Computed values

We ran rVV10 on CdHgTe$_{2}$ (#160) (remark: doubtful: it includes the strain energy of another functional's geometry) and found that its ΔH$_{f}$ is -0.20 eV atom⁻¹.
When CuAgPtCo (#25) is calculated with r2SCAN+rVV10, the atomic volume is 13.9 Å3/atom.
We ran PBEsol on SrSiF$_{6}$ (#148) (remark: doubtful) and found that its hole eff. mass (directional harmonic avg.) is 6.745 m0.
When V$_{2}$Ce (#191) (lattice parameters set to LuV$_{2}$ values) is calculated with SevenNet-l3i5 (machine-learned potential), the Hill-averaged shear modulus G$_{H}$ is 18.70 GPa, the Hill Young's modulus E$_{H}$ is 50.04 GPa, the single-crystal elastic constant C11 is 89.77 GPa, the single-crystal elastic constant C12 is 68.76 GPa, the single-crystal elastic constant C13 is 13.15 GPa and the single-crystal elastic constant C33 is 101.0 GPa.
We ran MS2 on CsIF$_{6}$ (#166) and found that its threshold energy for strong absorption (10 per micrometer) is 4.033 eV, its spectral reflectance at 589 nm is 7.109 %, its n(589 nm) is 1.727, its imaginary refractive index (589 nm) is 0.000, its n(193 nm) is 1.962 and its imaginary refractive index (193 nm) is 0.035.
When Al$_{2}$CuPt (#44) is calculated with MACE-MPA-0 (machine-learned potential), the Hill-averaged shear modulus G$_{H}$ is 52.05 GPa, the Hill Young's modulus E$_{H}$ is 139.1 GPa, the ν$_{H}$ is 0.336, the longitudinal sound speed in the polycrystalline material is 4.808 km/s, the speed of sound (shear waves, polycrystal) is 2.391 km/s and the elastic-constant Debye temperature T$_{D}$ is 329.5 K.
We ran PBEsol on Sn$_{2}$CaSrO$_{6}$ (#123) and found that its median of the optical transition energies is 8.066 eV.
When Ag$_{5}$CuAs$_{2}$S$_{8}$ (#5) (at 0.5 gigapascals) is calculated with HSE06, the calculated minimum vertical band gap is 1.636 eV.
When SrGaTaO5 (C2/c) is calculated with PBEsol, the atomic volume is 13.6 Å3/atom.
We ran PBEsol on Ga$_{2}$Co$_{5}$Fe (#139) (uniaxial strain ∥ [100]: +1%) and found that its DOS near E$_{F}$ (about ±0.2 eV) is 0.941 states/eV per atom, its spin polarization near the Fermi level is -57.20 %, its max. atomic spin moment m$_{s}$ is 2.695 Bohr magnetons, its elastic strain energy is 0.642 meV/atom and its tension-positive uniaxial stress is 1.999 GPa.
When BaSiN$_{2}$O$_{8}$ (#12) is calculated with SevenNet-0 (machine-learned potential), the ΔH$_{f}$ is -1.05 eV atom⁻¹.
When AlGaZnS$_{4}$ (#82) ((001) in-plane biaxial strain of +2.4%) is calculated with MACE-MPA-0 (machine-learned potential), the elastic strain energy is 4.103 meV/atom and the mean in-plane normal stress in the tension-positive convention is 1.238 GPa.
When RuTiBaO$_{6}$ (#162) is calculated with r2SCAN, the calculated band gap is 0.00 eV.
We ran r2SCAN+D3(BJ) on TaW3Se8 (Imm2) (+1.5% uniaxial strain along [100]) and found that its atomic volume is 21.1 Å3/atom.
We ran WC on MgTlSbBr$_{6}$ (#162) (remark: doubtful: it includes the strain energy of another functional's geometry) and found that its configurational energy (P312 ordering taken as zero) is 29.25 meV/atom.
When ZnInCaSi$_{2}$ (#119) is calculated with r2SCAN, the DOS near E$_{F}$ (about ±0.2 eV) is 0.283 states/eV per atom.